Relaxed structures from a DFT study of a free-standing 0.46 nm thick (100) film of Nb3Al (Pm-3n); 3 atomic layers, both faces Al/Nb-terminated

They can include metastable forms, forms that only their symmetry keeps from distorting, and reference structures, such as a clean host or a free molecule. Many lattices were held, and may come from another functional.

A film (2 Al and 5 Nb atoms), relaxed in PBEsol:
7
Lattice="5.2049 0 0 0 5.2049 0 0 0 17.6" pbc="T T F"
Al 2.602 2.602 7.474
Nb 1.275 0 7.691
Nb 3.929 0 7.691
Nb 0 2.602 8.8
Nb 2.602 1.327 9.909
Nb 2.602 3.878 9.909
Al 0 0 10.126

A film (2 Al and 5 Nb atoms), relaxed in r2SCAN:
7
Lattice="5.2049 0 0 0 5.2049 0 0 0 17.6" pbc="T T F"
Al 2.602 2.602 7.484
Nb 1.271 0 7.651
Nb 3.934 0 7.651
Nb 0 2.602 8.8
Nb 2.602 1.332 9.949
Nb 2.602 3.873 9.949
Al 0 0 10.116

A film (2 Al and 5 Nb atoms, net moment 2.4 μB), relaxed in r2SCAN:
7
Lattice="5.2049 0 0 0 5.2049 0 0 0 17.6" pbc="T T F"
Al 2.602 2.602 7.498
Nb 1.277 0 7.652
Nb 3.928 0 7.652
Nb 0 2.602 8.8
Nb 2.602 1.326 9.948
Nb 2.602 3.879 9.948
Al 0 0 10.102
